Simulation summary

- intermetallic TaPd2Ni [P4/mmm, no. 123]: r2SCAN (remark: without LO-TO splitting) highest Γ-point phonon frequency 221 cm⁻¹
- Li2 Si1 Sr1 Te4 [I-42m, no. 121], under biaxial strain of +2.4% in the (001) plane, other dimensions fixed: HSE06 (remark: without LO-TO splitting) highest Γ-point phonon frequency 356 cm⁻¹
- strontium lanthanum silicide (SrLaSi4) [I-4m2, no. 119]: PET-MAD-S 1.6 (machine-learned potential) (remark: without LO-TO splitting) highest Γ-point phonon frequency 424 cm⁻¹
- In3AlN4 [R3m]: GFN1-xTB (tight binding) (remark: without LO-TO splitting) highest Γ-point phonon frequency 507 cm⁻¹
- D022 NbPd3 [I4/mmm], +3.6% shear strain between [110] and [001]: r2SCAN (remark: without LO-TO splitting) highest Γ-point phonon frequency 208 cm⁻¹
- lead tin selenide (PbSn5Se6) [C2/m, no. 12], +3.6% [001]/[010] shear strain: r2SCAN (remark: doubtful: differences from other cells or methods may come from unequal k-meshes, smearings or other settings; without LO-TO splitting) highest Γ-point phonon frequency 146 cm⁻¹
- lithium lanthanum niobium oxide (LiLa2NbO6) [P21/c, no. 14], (001) biaxial strain, ε = -0.5%: r2SCAN (remark: without LO-TO splitting) highest Γ-point phonon frequency 720 cm⁻¹
- NaLi2PBr6 [R-3]: PET-OMat-S (machine-learned potential) (remark: without LO-TO splitting) highest Γ-point phonon frequency 331 cm⁻¹